NaAu2 (Fd-3m) by PBEsol with the coupling to phonons => Sommerfeld coefficient 2.16 mJ/(mol K²)
Li4CaBi2 (R-3m), temperature: 600, doping: 20 by scattering in proportion to the density of states in r2SCAN with spin-orbit coupling => n-type Seebeck coefficient S (n = 10²⁰ cm⁻³, T = 600 K, scattering rate ∝ DOS) -165 uV/K, thermopower at p = 10²⁰ cm⁻³ and T = 600 K with a scattering rate proportional to the density of states 55 uV/K
Tl3SbS4 (I-43m, No. 217) by HSE06 => calculated min. direct gap 2.01 eV
wurtzite zinc(II) oxide by r2SCAN with independent particles and HSE06's gap => electronic contribution to the relative permittivity at the independent-particle level 3.77, polarization anisotropy of the absorption onset 0.09 eV, photovoltaic efficiency limit for an absorber thickness of 500 nm 11.5 %, optical absorption coefficient α at 589 nm 0.00 per μm [experimental value: electronic permittivity = 3.75 (wurtzite)]
V5S4 (I4/m, No. 87) by r2SCAN => flat-surface absorptance averaged over the solar spectrum 42 %, visible light transmission (VLT) at 200 nm film thickness 0.0 %
Ag2TaNbO6 (P2_1, No. 4) by at 0 K, r2SCAN => largest clamped electro-optic coefficient 95.32 pm/V, constant-strain EO figure of merit n³r in the most favorable direction 1417.6 pm/V, largest clamped electro-optic figure of merit n³r/ε with ε along the field 10.00 pm/V
NaHgSn (P6_3/mmc, No. 194) by r2SCAN+rVV10 => formation energy -0.19 eV per atom
RbNa(IO3)2 (P2_1/c, No. 14) by HSE06 => calculated energy band gap 5.31 eV